Computed values

Compound, Symmetry, System, Method, Remark, Result, experiment
As1 Bi1 La6 O12, R-3, -, r2SCAN+D3(BJ)-ATM, -, one-third of the trace of the high-frequency dielectric tensor 4.670; polarization-averaged long-wavelength refractive index 2.161; birefringence n∥ − n⊥ relative to the optic axis -0.077, -
PbSnSeS, Pmm2, -, r2SCAN, -, largest Sn–ligand distance in the first coordination shell 3.335 angstrom, -
SrClI, P3m1, -, rVV10, -, volume per atom 37.0 Å³/atom, -
H4 Pt1 Sr2, I4/mmm, +2% (001) biaxial strain, optB88-vdW, -, lowest optical phonon frequency at Γ (imaginary shown as negative) 79.94 cm⁻¹, -
LuGaAl2S6, R3m, -, MACE-MPA-0+D3(BJ) (machine-learned potential), -, formation energy per atom -1.28 eV per atom, -
I6 Sn1 Zr1, R-3, -, HSE06, -, ρ 4.845 g/cc; average nearest-neighbor distance ⟨dNN⟩ 2.901 angstrom; a-axis lattice constant 7.519 angstrom; cell parameter along the c axis 20.40 angstrom; average nearest-neighbor distance at the 2-coordinate I site 3.025 angstrom, -
La3 S12 Sc4 Y1, Pm, -, MACE-MPA-0 (machine-learned potential), without LO-TO splitting, top zone-centre optical mode 346 cm⁻¹, -
K2 Se3 Sn1, P-1, -1.5% (001) biaxial strain, r2SCAN, -, a-axis lattice constant 6.834 angstrom; b-axis length 7.537 angstrom; cell parameter along the c axis 8.769 angstrom; ρ 3.605 g/cc; average nearest-neighbor distance ⟨dNN⟩ 2.789 angstrom; shortest Se–neighbor distance in the first coordination shell 2.474 angstrom, "unstrained K2 Se3 Sn1 (triclinic, P-1): density = 3.53 g/cm³ (single crystal, calculated from X-ray cell)"
ZrTiGe, P-62m, -, vdW-DF2, -, calculated band-gap energy 0.00 eV, -
AlB2-type MnB2, P6/mmm, -, PBEsol, -, formation energy per atom -0.35 eV per atom, "formation enthalpy = -94.14 kJ/mol, or -0.3252 eV/atom (298 K)"
Al1 Cd1 In1 Se4, I-4, -, r2SCAN+D3(BJ)-ATM, doubtful: it includes the strain energy of another functional's geometry, formation energy per atom -0.84 eV per atom, -
Br1 Cl5 Rb2 Ti1, I4mm, -, r2SCAN, -, one-third of the trace of the high-frequency dielectric tensor 3.204; polarization-averaged long-wavelength refractive index 1.790; birefringence n∥ − n⊥ relative to the optic axis 0.040, -
Cu2 Se3 Zr1, C2/m, -, PBEsol, -, Debye temperature from elastic constants 238.8 K, -
Bi1 Ge1 In1 S1, P3m1, -, CAM-B3LYP, -, calculated Eg^dir 2.749 eV, -
Cs1 La1 S1 Se1, R3m, -, PBEsol, -, elastic modulus C13 23.55 GPa; elastic modulus C33 63.34 GPa; elastic modulus C44 20.52 GPa; νH 0.270; polycrystalline longitudinal elastic wave velocity vl 3.673 km s⁻¹; polycrystalline transverse sound velocity 2.061 km s⁻¹, -
Ni1 Rh1, P4/mmm, -, PET-OMAD-S (machine-learned potential), -, shear modulus (VRH average) 117.7 GPa; Young's modulus (Voigt–Reuss–Hill average) 306.3 GPa; elastic modulus C11 433.3 GPa; elastic modulus C12 155.3 GPa; elastic modulus C13 203.5 GPa; elastic modulus C33 328.1 GPa, -